compound; space group; case; theory; remark; result
interstitial Y atom in amorphous hydrogenated silicon nitride, a-SiN:H, containing 20 at.% H; -; mean over cells' lowest sites; DD-PBE0 on r2SCAN geometries; "not checked against measurements; the glass is a bond-switching model"; ε(1+/3+) − Ev 2.25 eV
bare W(110) versus amorphous SiO2 with 4.1 OH per nm²; -; "initial uptake of HfCl4 after the inhibitor trichloro(propyl)silane (100 Pa; a full layer wherever it stays), precursor at 10 Pa"; transition-state theory on optB88-vdW//r2SCAN+rVV10 (no better than guessing on published processes); "r2SCAN+rVV10 missed its lab check on sticking probabilities; first steps on ideal surfaces, not a film's selectivity; one patch of a glass that a learned potential made; the slab has a lower form; this approach missed its lab check on selectivity; uptake on W(110) is rough"; "log10 uptake rate on W(110) minus log10 uptake rate on SiO2 at 150 °C 0.0; log10 uptake rate on W(110) minus log10 uptake rate on SiO2 at 250 °C -0.3"
surface reaction CH2CHCH2O* + O* ⟶ CHCHCH2O* + OH* on the Co(0001) slab; -; -; rev-vdW-DF2; not checked against measurements; reaction energy relative to isolated adsorbed species, without coadsorbate interactions 0.36 eV
the gas-phase dissociative ionization e⁻ + WCp(CO) → WCp⁺ + CO + 2 e⁻; -; -; B2GP-PLYP-D3(BJ)//ωB97X-D3(BJ); "not checked against measurements; a ground state's spin is unsure"; 0 K thermochemical threshold energy 8.58 eV
an isolated pair of neutral Mg and Mn atoms; -; lowest electronic state found, the interaction energy over the bare nuclei's repulsion; scalar-relativistic r2SCAN; not checked against measurements; "screening function at an interatomic distance of 0.45 Å 0.0878; screening function at an interatomic distance of 0.5 Å 0.0714; screening function at an interatomic distance of 0.6 Å 0.0497; screening function at an interatomic distance of 0.7 Å 0.0366; screening function at an interatomic distance of 0.8 Å 0.0273; screening function at an interatomic distance of 0.9 Å 0.0199"
Mg in place of Ga paired with O in place of N at the 180° domain wall on (10-10) in wurtzite GaN; -; the zigzag inversion boundary IDB*, charge 0, defect at (0.333, 0.667, 0) and (0.333, 0.667, -0.5) of the non-polar parent's cell, one defect per 99 Å² of wall; PBEsol on r2SCAN+rVV10 geometries; not checked against measurements; "defect binding energy at the domain wall, where positive values favour binding -0.030 eV; magnitude of ΔE between the domains on either side of the wall 0.450 eV"
clean 2×1-reconstructed Si(001) surface; -; band of the Ge-H stretch of GeH bonded to Ge and two Si (one mode per cell) at the reacting site after the step SiH2Cl2(g) → SiHCl2* + H* (at the two atoms of one dimer (bare Ge and bare Ge)), 2.4 nm² cell; PBEsol; the product may have lower forms; harmonic frequency 2011 cm⁻¹
bare C54-TiSi2(001); -; O atom (bonded to H and C, and to Ti of the surface) of intact adsorbed hexafluoroacetylacetone (enol), coverage 0.64 per nm²; PBEsol ΔSCF on r2SCAN+rVV10 geometries; "its lab check passed, but had no case like this; the thin slab distorts; the surface is metastable, as it has a lower form"; O 1s BE (vs. EF, one-point calibration to experiment) 534.18 eV
the gas-phase dissociative ionization e⁻ + InCl2(OtBu) → InCl2⁺ + OtBu + 2 e⁻; -; -; r2SCAN-D4//ωB97X-D3(BJ); not checked against measurements; 0 K thermochemical threshold energy 11.06 eV
model SiOCH: methylated a-SiO2, 2.8 Si-CH3 nm⁻², 1.4 OH nm⁻²; -; (tert-butylimido)tris(dimethylamido)tantalum adsorbed, 1.45 nm² cell; r2SCAN+rVV10; "one patch of a glass that a learned potential made; the slab may have a lower form"; "shortest distance from the molecule's Ta to the surface's O 2.17 angstrom; shortest distance from the molecule's N to the surface's Si 1.96 angstrom; adsorption-induced elongation of the molecule's longest-stretched Ta-N bond 15 %; Bader charge of the adsorbate 0.03 e"
hydroxylated monoclinic HfO2 (-111) surface with 2.3 terminal OH/nm² and 2.3 bridging OH/nm²; -; etch step HBr(g) → Br (on 1 Hf) + H (on 1 O) (HBr splitting its H-Br bond, starting over Hf and O), 1.31 nm² cell; r2SCAN+rVV10; -; "zero-point energy change upon adsorption prior to reaction 0.04 eV; zero-point energy correction to the reaction energy, from separated reactants to product 0.18 eV"
amorphous Si3N4 with 4.3 NH2 and 4.3 NH per nm²; -; "bis(cyclopentadienyl)dimethylhafnium adsorbed on a full inhibitor layer of acetylacetone (enol) (bound by Hacac + NH2* → C5H7O2* + NH3; 3.4 per nm²), less one molecule per cell,, 1.16 nm² cell, gas at 10 Pa"; transition-state theory on r2SCAN+rVV10; "not checked against measurements; one patch of a glass that a learned potential made; the slab has a lower form; with estimated vibrations"; lg θeq for molecular adsorption at 250 °C, with no reactions considered -6.9
bare Rh(111); -; reacted InMe3 (split into CH3In (on Rh) and 2 × CH3 (on Rh)), coverage 1.01 per nm²; r2SCAN on r2SCAN+rVV10 geometries; other products may be lower; Φ (with adsorbate) 4.13 eV
gaseous ZrCl3; -; -; ωB97M-V//PBE0-D3(BJ); -; electronic ground-state spin multiplicity 2
Si28B6P4O75 model of BPSG with three B and two P for every 14 Si; -; reaction P-O + H2O → P-OH + H-O of one molecule with one P-O bond, at one 1.58 Å bond picked for a low transition state, with the attacked P bonded to 4 O, and the leaving O to 1 P and 1 Si at an angle of 131° to the bond, at the transition state; r2SCAN+rVV10; "the glass is a bond-switching model; other bonds change too; the highest of 3 saddles; the H passes by way of another atom; a higher saddle may lie on the way"; "interatomic distance from the attacked P center to the leaving-group O 2.23 angstrom; separation between the P under attack and the incoming molecule's O 1.58 angstrom; r(O_mol···H_transferred) 3.24 angstrom; distance of the transferred hydrogen atom from the leaving oxygen atom 1.70 angstrom"
gaseous TaO(OH)2; -; name: dihydroxooxotantalum; ωB97M-V//ωB97X-D3(BJ); -; "contribution of tantalum 5d atomic orbitals to the molecular orbital that loses an electron on vertical ionization 57 %; contribution of tantalum 6s atomic orbitals to the molecular orbital that loses an electron on vertical ionization 36 %; r_rms (ionized orbital, vertical ionization) 1.5 angstrom"
clean W(110); -; "reaction HfCl4 → HfCl3* + Cl* at a full inhibitor layer of diethyl disulfide (bound by Et2S2 → 2 C2H5S*; 2.7 per nm²), less one molecule per cell,, 1.48 nm² cell, gas at 10 Pa"; transition-state theory on r2SCAN+rVV10; "not checked against measurements; from a constrained structure, not a true saddle; the inhibitors move aside, over an unknown barrier; the rate leaves out the wait in a deeper state, so may be far too fast; the top may be a constrained point on the way into the layer; with estimated vibrations"; "activation energy of the reaction from the adsorbed state, from the local Arrhenius slope at 250 °C 0.00 eV; lg(A/s⁻¹) for the forward reaction of the adsorbed reactant, T = 250 °C 12.1; log10 k_fwd (k_fwd in s⁻¹, adsorbed reactant) at 250 °C 12.0; log10 of the back-reaction rate constant in s⁻¹ at 250 °C -4.9; log10 of the reaction probability per surface collision at 250 °C -0.1"
silicon-doped Hf0.5Zr0.5O2 in the polar Pca2_1 phase, Si on 6.25% of cation sites; -; (111) film at -2% biaxial strain, one quasi-random Hf15Zr15Si2O64 cell; PBEsol; not checked against measurements; "lattice constant a 5.252 angstrom; unit-cell parameter b 4.969 angstrom; lattice constant c 5.004 angstrom"
the gas-phase dissociative ionization e⁻ + WF2(OH) → WF(OH) + F⁺ + 2 e⁻; -; -; B2GP-PLYP-D3(BJ)//ωB97X-D3(BJ); "not checked against measurements; a ground state's spin is unsure"; 0 K thermochemical threshold energy 22.64 eV
polar orthorhombic (Pca21) HfO2 with Ce on 25% of the cation sites; -; stress-free, one quasi-random Hf24Ce8O64 cell; r2SCAN; not checked against measurements; "VRH bulk modulus 209 GPa; polycrystalline shear modulus in the Hill approximation 94 GPa"
Cl⁻ + HfCl2(OCH2CF3)⁺ (rearranged) ion-pair channel of gas-phase HfCl3(OCH2CF3) under electron impact; -; -; r2SCAN-D4//ωB97X-D3(BJ); not checked against measurements; 0 K thermochemical threshold energy 8.33 eV
dissociative electron attachment to gas-phase TeOF yielding O⁻ and TeF; -; -; CCSD(T)//ωB97X-D3(BJ); not checked against measurements; 0 K thermochemical threshold energy 2.54 eV
amorphous-phase InGaZnO4; -; "O atom (bonded to 2 In, 1 Ga and 1 Zn; 2.61 Å from the defect) at interstitial H (charge -1; as H on metal; nearest metals Zn at 1.6 Å, Ga at 1.7 Å, Zn at 3.0 Å, Zn at 3.2 Å and Ga at 3.3 Å)"; LAK on r2SCAN geometries; "such values missed their lab check; a learned potential made the glass; usually not the lowest form at this charge"; C_Q(¹⁷O) 1.89 MHz
7 at.% F-doped silica glass (SiOF) modeled as Si36F8O68; -; reaction Si-O + HF → Si-F + H-O of one molecule with one Si-O bond, at one 1.63 Å bond picked for a low transition state, with the attacked Si bonded to 4 O, and the leaving O to 2 Si at an angle of 132° to the bond; PBE0-D3(BJ) on r2SCAN+rVV10 geometries; "not checked against measurements; the glass is a bond-switching model"; ΔE(free molecule + empty glass → pre-reaction complex) -0.41 eV
a-InGaO (In:Ga = 2:1); -; "In atom (with a share of the trapped electrons; neighbours O at 2.10, 2.15, 2.25 and 2.27 Å; nearest metal Ga at 2.60 Å; 4.53 Å from the defect) at interstitial H (charge -1; as a hydroxyl; nearest metals Ga at 2.4 Å, In at 2.7 Å, In at 2.8 Å, In at 2.8 Å and In at 3.2 Å)"; HSE06 ΔSCF on r2SCAN geometries; "not checked against measurements; a learned potential made the glass; it may ionize in a larger cell; metals trap two of the electrons, and in HSE06 such forms are almost never as stable as charge +1; without the cell's charged background, about 0.2 eV higher per unit of positive charge"; ΔBE(In 3d) relative to the In mean in the defect-free film -0.62 eV
Si2N2O; Cmc21; oxygen monovacancy neighboring nitrogen on the oxygen site, charge -1, Cs symmetry, atom: the defect's N, with 2 Si as neighbours; r2SCAN; the structure may be metastable in r2SCAN; "largest eigenvalue of the on-site force-constant matrix (all other atoms held fixed) 69.7 eV/Å²; intermediate principal value of the onsite force-constant tensor Φii (all other atoms clamped) 12.0 eV/Å²; minimum principal value of the onsite force-constant tensor Φii (all other atoms clamped) 4.81 eV/Å²"
dissociation of adsorbed Ti(NH2)F2 into adsorbed Ti(NH)F2 and H on the N/Ti-terminated TiN(100) surface; -; -; rev-vdW-DF2; this method puts whole depositions too far uphill; reaction energy relative to isolated adsorbed species, without coadsorbate interactions 0.46 eV
a-InZnO (In:Zn = 1:5); -; "Zn atom (with a share of the trapped electrons; neighbours O at 1.91, 2.02 and 2.07 Å; nearest metal Zn at 2.58 Å; 1.79 Å from the defect) at an O vacancy (charge 0; the missing O was bonded to 1 In and 3 Zn; nearest metals Zn at 1.7 Å, Zn at 1.8 Å, Zn at 2.1 Å, In at 2.2 Å and Zn at 2.9 Å)"; r2SCAN ΔSCF; "not checked against measurements; a learned potential made the glass; it may ionize in a larger cell"; ΔBE(Zn 2p) relative to the Zn mean in the defect-free film -0.33 eV
vanadium- and nitrogen-doped TiO2 anatase (1 V in place of titanium and 1 N in place of oxygen in 8 formula units); -; lowest arrangement found, stress-free, space group Cm, the ideal anatase cell's axes a ≤ b; PBEsol on r2SCAN+rVV10 geometries; not checked against measurements; "average titanium Born charge along a 6.65 e; ⟨Z*bb⟩ of Ti 6.21 e; avg. Ti Born effective charge (BEC, cc component) 5.82 e; average vanadium Born charge along a 6.03 e; ⟨Z*bb⟩ of V 5.13 e; avg. V Born effective charge (BEC, cc component) 4.96 e"
the reaction H2* → 2 H* on Ru(10-11); -; -; harmonic transition-state theory on r2SCAN+rVV10//rev-vdW-DF2; "the same calculation in rev-vdW-DF2 missed its lab check on barriers; it probably has a faster way to split"; "log10 of the rate constant of the forward reaction in s⁻¹ at 200 °C 13.0; log10 of the rate constant of the forward reaction in s⁻¹ at 300 °C 13.1; log10 of the rate constant of the forward reaction in s⁻¹ at 400 °C 13.1; log10 of the backward rate constant in site⁻¹ s⁻¹ at 300 °C and unit coverages 5.7; log10 of the fraction of gas-phase collisions with the surface that lead to reaction at 300 °C 0.0"
a free-standing (-111) film of 6 cation layers cut from monoclinic (P21/c) HfO2; -; bare, doped with 1 Ba for Hf and 1 O vacancy per 44 Å² cell, dopants in the middle layers; r2SCAN+rVV10; not checked against measurements; "solution energy (taking up rock-salt BaO and giving off monoclinic HfO2) 2.178 eV per Ba; absolute change in vacuum-level offset upon doping 0.37 eV"
the reaction Ir(acac)(CO)2* → Ir(acac)(CO)* + CO* on Ir(211); -; acac: acetylacetonate; harmonic transition-state theory on rev-vdW-DF2; this method missed its lab check on barriers; "log10 of the rate constant of the forward reaction in s⁻¹ at 200 °C 12.5; log10 of the rate constant of the forward reaction in s⁻¹ at 300 °C 12.6; log10 of the rate constant of the forward reaction in s⁻¹ at 400 °C 12.6; log10 of the backward rate constant in site⁻¹ s⁻¹ at 300 °C and unit coverages 7.7; log10 of the fraction of gas-phase collisions with the surface that lead to reaction at 300 °C 0.0"